Computed values

Calculations on CsH2PO2 (Pnma) with diffusion Monte Carlo on cohesion (with LDA's fixed nodes, against r2SCAN) yield a correction by diffusion Monte Carlo to the cohesive energy of -0.02 eV per atom. With diffusion Monte Carlo on cohesion (with LDA's fixed nodes, against r2SCAN), we obtain for c-BP a correction by diffusion Monte Carlo to the cohesive energy of -0.07 eV per atom. With diffusion Monte Carlo on cohesion (with LDA's fixed nodes, against r2SCAN), we obtain for AlF3 (Pm-3m) a correction by diffusion Monte Carlo to the cohesive energy of 0.05 eV per atom. Calculations on alpha-B2O3 with diffusion Monte Carlo on cohesion (with LDA's fixed nodes, against r2SCAN) yield a correction by diffusion Monte Carlo to the cohesive energy of -0.04 eV per atom. Calculations on Li4SrP2 (R-3m) with diffusion Monte Carlo on cohesion (with LDA's fixed nodes, against r2SCAN) yield a correction by diffusion Monte Carlo to the cohesive energy of -0.02 eV per atom. Calculations on Mg2Al2Se4S (P-3m1) with diffusion Monte Carlo on cohesion (with LDA's fixed nodes, against r2SCAN) yield a correction by diffusion Monte Carlo to the cohesive energy of 0.08 eV per atom. With diffusion Monte Carlo on cohesion (with LDA's fixed nodes, against r2SCAN), we obtain for MgS2O7 (P-1) a correction by diffusion Monte Carlo to the cohesive energy of -0.10 eV per atom. Calculations on Na3Ca3AlAs4 (P6_3mc) with diffusion Monte Carlo on cohesion (with LDA's fixed nodes, against r2SCAN+rVV10) yield a correction by diffusion Monte Carlo to the cohesive energy of -0.22 eV per atom. Calculations on BaSr5O6 (C2/m) with diffusion Monte Carlo on cohesion (with LDA's fixed nodes, against r2SCAN) yield a correction by diffusion Monte Carlo to the cohesive energy of -0.07 eV per atom. Calculations on Na3BO3 (P2_1/c) with diffusion Monte Carlo on cohesion (with LDA's fixed nodes, against r2SCAN) yield a correction by diffusion Monte Carlo to the cohesive energy of -0.05 eV per atom. Calculations on TeO3 (R-3c) with diffusion Monte Carlo on cohesion (with LDA's fixed nodes, against r2SCAN) yield a correction by diffusion Monte Carlo to the cohesive energy of -0.36 eV per atom. Calculations on BaSr4O5 (C2/m) with diffusion Monte Carlo on cohesion (with LDA's fixed nodes, against r2SCAN+rVV10) yield a correction by diffusion Monte Carlo to the cohesive energy of -0.28 eV per atom. Calculations on RbCaPS4 (P21/m) with diffusion Monte Carlo on cohesion (with LDA's fixed nodes, against r2SCAN) yield a correction by diffusion Monte Carlo to the cohesive energy of -0.06 eV per atom. Calculations on AlSbO4 (Cmmm) with diffusion Monte Carlo on cohesion (with LDA's fixed nodes, against r2SCAN) yield a correction by diffusion Monte Carlo to the cohesive energy of 0.06 eV per atom. Calculations on NaBaBO3 (C2/m) with diffusion Monte Carlo on cohesion (with LDA's fixed nodes, against r2SCAN) yield a correction by diffusion Monte Carlo to the cohesive energy of -0.05 eV per atom. Calculations on KMgP (P4/nmm) with diffusion Monte Carlo on cohesion (with LDA's fixed nodes, against r2SCAN+rVV10) yield a correction by diffusion Monte Carlo to the cohesive energy of -0.17 eV per atom.